DFT results

1. polycrystalline fcc Au metallization line with a 1 nm insulating liner, trench twice as deep as wide, 295 K, diffuse walls, grain length three times the conductor's width: r2SCAN + a Boltzmann-Landauer line model (remark: not checked against measurements; some of the line model's inputs missed their lab checks; the functionals differ widely on the bulk resistivity; the grain boundaries' resistance may not be converged; the grain boundaries' resistance may depend on the cell) per-length wire resistance in a 12 nm wide trench 411 Ω/μm
2. a polycrystalline fcc Cu interconnect line with a 1 nm nonconducting liner, trench twice as deep as wide, 295 K, diffuse walls, grains as long as the conductor is wide: PBEsol + a Boltzmann-Landauer line model (remark: not checked against measurements; some of the line model's inputs missed their lab checks; the grain boundaries' resistance may not be converged; the grain boundaries' resistance may depend on the cell) per-length wire resistance in a 8 nm wide trench 1330 Ω/μm, per-length wire resistance in a 10 nm wide trench 625 Ω/μm, per-length wire resistance in a 15 nm wide trench 174 Ω/μm, per-length wire resistance in a 20 nm wide trench 74.2 Ω/μm, per-length wire resistance in a 50 nm wide trench 6.20 Ω/μm, per-length wire resistance in a 12 nm wide trench 347 Ω/μm
3. polycrystalline fcc Ir metallization line with a 2 nm insulating liner, aspect ratio 2, 295 K, diffuse walls, grain length = line width: LAK + a Boltzmann-Landauer line model (remark: not checked against measurements; some of the line model's inputs missed their lab checks; the functionals differ widely on the bulk resistivity) per-length wire resistance in a 10 nm wide trench 1950 Ω/μm, per-length wire resistance in a 15 nm wide trench 467 Ω/μm, per-length wire resistance in a 20 nm wide trench 195 Ω/μm, per-length wire resistance in a 50 nm wide trench 18.2 Ω/μm
4. a polycrystalline bcc W interconnect line with a 0.5 nm nonconducting liner, trench twice as deep as wide, 295 K, diffuse walls, grains as long as the conductor is wide: LAK + a Boltzmann-Landauer line model (remark: not checked against measurements; some of the line model's inputs missed their lab checks) per-length wire resistance in a 8 nm wide trench 3960 Ω/μm, per-length wire resistance in a 10 nm wide trench 1980 Ω/μm, per-length wire resistance in a 15 nm wide trench 593 Ω/μm, per-length wire resistance in a 20 nm wide trench 261 Ω/μm, per-length wire resistance in a 50 nm wide trench 22.9 Ω/μm
5. polycrystalline fluorite CoSi2 interconnect line with no liner, aspect ratio 2, 295 K, diffuse walls, grain length = line width: r2SCAN + a Boltzmann-Landauer line model (remark: not checked against measurements; some of the line model's inputs missed their lab checks; the grain boundaries' resistance may not be converged; a grain boundary is taken without spin, though a magnetic state lies lower; the grain boundaries' resistance may depend on the cell) per-length wire resistance in a 8 nm wide trench 3630 Ω/μm, per-length wire resistance in a 10 nm wide trench 1940 Ω/μm, per-length wire resistance in a 15 nm wide trench 639 Ω/μm, per-length wire resistance in a 20 nm wide trench 296 Ω/μm, per-length wire resistance in a 50 nm wide trench 29.3 Ω/μm
6. polycrystalline CsCl-prototype IrAl wire with a 0.5-nm nonconductive liner, aspect ratio 2, 295 K, diffuse walls, grain length = line width: r2SCAN + a Boltzmann-Landauer line model (remark: not checked against measurements; some of the line model's inputs missed their lab checks; the functionals differ widely on the bulk resistivity; the grain boundaries' resistance may not be converged) per-length wire resistance in a 8 nm wide trench 13800 Ω/μm, per-length wire resistance in a 10 nm wide trench 6740 Ω/μm, per-length wire resistance in a 15 nm wide trench 1890 Ω/μm, per-length wire resistance in a 20 nm wide trench 784 Ω/μm, per-length wire resistance in a 50 nm wide trench 51.9 Ω/μm
7. polycrystalline θ-CuAl2 interconnect line with a 1 nm nonconducting liner, trench twice as deep as wide, 295 K, diffuse walls, grain length a third of the conductor's width: LAK + a Boltzmann-Landauer line model (remark: not checked against measurements; some of the line model's inputs missed their lab checks; the grain boundaries' resistance may not be converged) per-length wire resistance in a 12 nm wide trench 1720 Ω/μm
8. a polycrystalline L12 Al3Sc interconnect line with a 1 nm nonconducting liner, trench twice as deep as wide, 295 K, diffuse walls, grain length a third of the conductor's width: PBEsol + a Boltzmann-Landauer line model (remark: not checked against measurements; some of the line model's inputs missed their lab checks; the grain boundaries' resistance may depend on the cell) per-length wire resistance in a 12 nm wide trench 3060 Ω/μm